{"formula": "Li2CaSiO4", "sg": "I-42m", "case": "(100) surface, 12.6 Å film", "xc": "rigid-ion Morse (force field)", "specific surface energy [J m⁻²]": 1.3}
{"formula": "δ-titanium mononitride", "case": "(0 0 1)-oriented surface, 8.5 Å thick film", "xc": "AM05", "remark": "doubtful: it includes the strain energy of another functional's geometry", "specific surface energy [J m⁻²]": 1.6}
{"formula": "Pt3Hg", "sg": "#221", "case": "(1 1 1)-oriented surface, 4.6 Å thick film", "xc": "DFT-PBEsol", "specific surface energy [J m⁻²]": 1.4}
{"formula": "Cd2Zn3S3Te2", "sg": "R3m", "case": "(11-20) surface, 6.1 Å film", "xc": "DFT-PBEsol", "specific surface energy [J m⁻²]": 0.3}
{"formula": "cubic zirconium monocarbide", "case": "(1 1 0)-oriented surface, 6.6 Å thick film", "xc": "PET-MAD-S 1.6 (machine-learned potential)", "specific surface energy [J m⁻²]": 3.4, "expt.": "ZrC (Fm-3m): mean surface energy = 0.9 J/m²"}
{"formula": "cobalt", "sg": "#225", "case": "(1 1 0)-oriented surface, 3.7 Å thick film", "xc": "DFT-PBEsol", "specific surface energy [J m⁻²]": 2.9, "expt.": "Co (Fm-3m): mean surface energy = 1.95 J/m² (solid at melting point)"}
{"formula": "MnP-type cobalt arsenide", "case": "(0 1 0)-oriented surface, 7.0 Å thick film", "xc": "r2SCAN+rVV10", "remark": "doubtful: it includes the strain energy of another functional's geometry", "specific surface energy [J m⁻²]": 1.6}
{"formula": "ordered Ga0.5Al0.5Sb", "sg": "#160", "case": "(11-20)-oriented surface, 8.8 Å thick film", "xc": "PBEsol+D3", "remark": "doubtful: it includes the strain energy of another functional's geometry", "specific surface energy [J m⁻²]": 0.7}